Computed values

1. α-Al2O3 (R-3c), vacancy of Al, charge -1, spin 1, about C1 symmetry, nucleus: Al with 6 O at 1.76 to 2.08 Å, 1.94 Å from the atom with the most spin, mean of 2 alike: HSE06 (remark: the isotropic part lacks core polarization) ²⁷Al principal hyperfine constant A_ii (smallest in magnitude) -6.38 MHz, principal ²⁷Al hyperfine coupling of second-largest magnitude -8.25 MHz, ²⁷Al principal hyperfine constant A_ii (largest in magnitude) -8.46 MHz